Simulation summary

LAK + Boltzmann transport gives CsCl-type NiAl(110) with 7.5 H atoms per nm², deposited at random and annealed (mean of 2 samples, 93 Å² surface cell) (remark: the same calculation in r2SCAN missed its lab check on pure metals; the samples are probably one ordered structure) a diffuse scattering fraction 1 - p (0 for specular scattering) of 0.786, a one surface's contribution to (ρ − ρ0)d in a thick film, averaged over all current directions of 10.94 μΩ cm nm, a one surface's contribution to (ρ − ρ0)d in a thick film with current along [001] of 7.85 μΩ cm nm and a one surface's contribution to (ρ − ρ0)d in a thick film with current along [1-10] of 14.03 μΩ cm nm.
r2SCAN-D4//ωB97X-D3(BJ) predicts that the reaction SnH(NH2)(g) + e⁻ → Sn(NH2)⁺(g) + H(g) + 2e⁻ (remark: not checked against measurements) has a thermochemical threshold Eth(0 K) of 9.34 eV.
PBEsol on rescaled r2SCAN geometries predicts that a free-standing 1.88 nm thick (110) film of Al3Sc (Pm-3m) (13 atomic layers, both faces Al-terminated, 300 K, current along [001]) (remark: not checked against measurements) has a ballistic-limit G/W (chemical potential shift Δμ = -0.2 eV) of 13.4 G₀/nm, a ballistic-limit G/W (chemical potential shift Δμ = -0.1 eV) of 13.1 G₀/nm, a ballistic-limit G/W (chemical potential shift Δμ = +0.1 eV) of 11.5 G₀/nm and a ballistic-limit G/W (chemical potential shift Δμ = +0.2 eV) of 11.4 G₀/nm.
RPBE//rev-vdW-DF2 predicts that the reaction CH3C(C)C(C)CH2* → CH2C(C)C(C)CH2* + H* on Ru(0001) precovered with 3.9 O per nm² (1.02 nm² cell) (remark: not checked against measurements; the layer rearranges into a higher form than its reference, and a lower one may exist) has a reaction energy for separately adsorbed reactants and products of 0.56 eV.
PBE0-D3(BJ)//ωB97X-D3(BJ) gives the gas-phase dissociation InMe(NHtBu) → InMe + NHtBu (remark: not checked against measurements) a 0 K bond dissociation energy of 1.35 eV.
RPBE-D3//r2SCAN+rVV10 gives Pt(MeCp)Me3 adsorbed on β-Si3N4(0001) with 6.0 OH and 6.0 NH per nm² (0.67 intact molecules per nm²) (remark: not checked against measurements; the surface is metastable, as it has a lower form) an E_slab+ads − E_slab − E_ads,free of -0.62 eV.
HISS gives an O vacancy holding one H in amorphous InGaZnO4 of low density (5.24 g/cm³) (mean over sites) (remark: a learned potential made the glass; not checked against measurements; leaves out levels buried in the valence band, so may be too shallow; some of its traps are shallow in r2SCAN, and may ionise in a larger cell) an occupied Kohn-Sham defect level with respect to the conduction band edge, charge -1 of -1.49 eV.
DFT (LDA) gives Ti-doped polar orthorhombic ZrO2 (Pca2₁) with Ti on 6.25% of cation sites ((001) film, in-plane biaxial strain +1%, a single quasi-random Zr30Ti2O64 configuration, best (lowest) unconstrained path found for reversing P in 32 f.u.) (remark: not checked against measurements; the path passes a structure below both polar states) a barrier height for polarization switching of 22.6 meV per formula unit.